First-principles data

| compound | functional | result |
|---|---|---|
| Σ17(410) grain boundary in Cu (structure 2) with C at interstitial site 2 | r2SCAN (our DFT code, on a learned potential's structure, mesh ang: 32) | GB segregation energy E_seg per defect -0.58 eV |
| Σ19(331) iridium grain boundary containing an interstitial oxygen impurity at site 1 | r2SCAN (VASP, on a learned potential's structure, cutoff ev: 450, mesh ang: 45) | GB segregation energy E_seg per defect -1.63 eV; grain boundary energy (GBE) -0.18 J/m2 |
| a Σ19(116) grain boundary in Mo, second form, with its roomy atom taken out and its tight atom taken out | LDA (VASP, on a learned potential's structure, mesh ang: 32) | GB segregation energy E_seg per defect -2.90 eV; grain boundary energy (GBE) 2.157 J/m2 |
| (10-13) grain boundary in ruthenium containing a monovacancy at its compressed site | DFT-r2SCAN | GB segregation energy E_seg per defect -0.881 eV; grain boundary energy (GBE) 2.178 J/m2; grain boundary expansion 0.533 Å; specific resistance 0.567 fΩ m² |
| Σ13(510) boundary in molybdenum decorated with sulfur at interstitial void 1 | LDA (VASP, on a learned potential's structure) | GB segregation energy E_seg per defect -2.59 eV |
| Σ5(210) copper grain boundary with sulfur occupying interstitial position 1 | HSE06 (our DFT code, on a learned potential's structure, mesh ang: 32) | GB segregation energy E_seg per defect -1.09 eV; grain boundary energy (GBE) -0.33 J/m2 |
| a (10-15) grain boundary in Ru with C in hole 1 and C in hole 3 and O for its tight atom | HSE06 (our DFT code, on a learned potential's structure, coarse mesh) | GB segregation energy E_seg per defect -1.51 eV |
| Σ5 twist (100) grain boundary in Cu with S in hole 2 and S in hole 3 and C for its roomy atom and its tight atom taken out | LDA (VASP, on a learned potential's structure, grain ang: 13, mesh ang: 32, relaxed ang: 8) | GB segregation energy E_seg per defect -0.22 eV |